Simulation summary

Q: What does DFT-PBEsol give for a bismuth-for-sulfur substitution (Bi_S) (next to 2 Co, 1 Cr and 1 Mg) in MgCoCrS4 (Imma, orthorhombic) (1 in 16) (remark: doubtful: the moment doesn't fit the electron count, so bands are partly filled on this k-mesh)?
A: The total magnetic moment per cell is 12 μ_B and the highest spin magnetic moment among all atomic sites is 2.729 μ_B.